formula  symmetry  functional  result  measured
ThGeWO7  R3m  DFT-r2SCAN  density 4.13 g/cm³; energy above competing phases 116 meV/atom; cohesive energy 6.39 eV/atom  -
AsGaO8P2  C2, no. 5  DFT-r2SCAN  density 3.47 g/cm³; energy above competing phases 34 meV/atom; cohesive energy 4.99 eV/atom  -
GaAlSe3  Cmc21  DFT-r2SCAN  density 4.66 g/cm³; energy above competing phases 22 meV/atom; cohesive energy 3.64 eV/atom  -
LiPdCd2  Fm-3m  DFT-PBEsol  density 8.46 g/cm³; states at Fermi level 0.32 per eV per atom  -
CuHgPd2  I4/mmm, no. 139  DFT-r2SCAN  density 12.85 g/cm³; cohesive energy 3.30 eV/atom; states at Fermi level 0.242 per eV per atom  -
KTh2Se6  Immm  r2SCAN+rVV10  density 6.34 g/cm³; energy above competing phases -24 meV/atom; cohesive energy 5.02 eV/atom; states at Fermi level 0.08 per eV per atom  -
BiF6H  P2_1, no. 4  r2SCAN+rVV10  density 5.21 g/cm³; cohesive energy 3.17 eV/atom  -
AlCa2Pt2  Immm, no. 71  DFT-r2SCAN  density 7.78 g/cm³; energy above competing phases 18 meV/atom; cohesive energy 4.89 eV/atom; states at Fermi level 0.38 per eV per atom  -
LiN2YZn  P3m1, no. 156  DFT-r2SCAN  density 5.42 g/cm³; cohesive energy 4.35 eV/atom  -
K2ZnSnAs2  P3m1  DFT-r2SCAN  density 3.91 g/cm³; energy above competing phases 13 meV/atom; cohesive energy 2.57 eV/atom  -
LiMgO4V  Imma, no. 74  DFT-r2SCAN  density 3.48 g/cm³; energy above competing phases 8 meV/atom; cohesive energy 5.49 eV/atom  -
Br3In3Se  P2_1, no. 4  r2SCAN+rVV10  density 4.60 g/cm³; energy above competing phases 106 meV/atom; cohesive energy 2.84 eV/atom  -
PbAl2I2Br6  C2/m  rev-vdW-DF2  density 4.13 g/cm³; energy above competing phases 34 meV/atom  -
Mo2N2Sr  R-3m, no. 166  DFT-PBEsol  density 7.82 g/cm³; states at Fermi level 0.42 per eV per atom  -
HgPb4Te5  R-3m, no. 166  r2SCAN+rVV10  density 8.45 g/cm³; cohesive energy 2.95 eV/atom  -
Pb2ZnF6  I4/mmm  DFT-r2SCAN  density 7.97 g/cm³; energy above competing phases 15 meV/atom; cohesive energy 3.94 eV/atom  -
Br4CaI2In4  P4/mnc, no. 128  r2SCAN+rVV10  density 4.84 g/cm³; cohesive energy 3.00 eV/atom  -
F6Hg2Sb  C2/m, no. 12  r2SCAN+D4  density 6.63 g/cm³; energy above competing phases -6 meV/atom; states at Fermi level 0.00 per eV per atom  -
hafnium disulfide  P4_2/mnm, no. 136  r2SCAN+rVV10  density 5.99 g/cm³; energy above competing phases 106 meV/atom; cohesive energy 5.98 eV/atom  HfS2 (hexagonal, P-3m1): density = 6.03 g/cm³ (theoretical density)
CuFe2Pt  P4/mmm, no. 123  DFT-r2SCAN  density 11.87 g/cm³; energy above competing phases 119 meV/atom; cohesive energy 4.80 eV/atom; states at Fermi level 0.54 per eV per atom  -
Ca2H7Rh  Cmmm, no. 65  DFT-r2SCAN  density 2.83 g/cm³; cohesive energy 3.10 eV/atom  -
stibnite antimony trisulfide  Pnma, no. 62  r2SCAN+rVV10  density 4.57 g/cm³; energy above competing phases -68 meV/atom; cohesive energy 3.28 eV/atom  density = 4.6 g/cm³ (293 K), cohesive energy = 3.12 eV per atom (heats of formation)
As2SrTh  R-3m, no. 166  DFT-r2SCAN  density 6.57 g/cm³; energy above competing phases -95 meV/atom; cohesive energy 4.99 eV/atom  -
MgN4Ti3  R-3m, no. 166  DFT-r2SCAN  density 4.84 g/cm³; energy above competing phases 6 meV/atom; cohesive energy 6.13 eV/atom; states at Fermi level 0.28 per eV per atom  -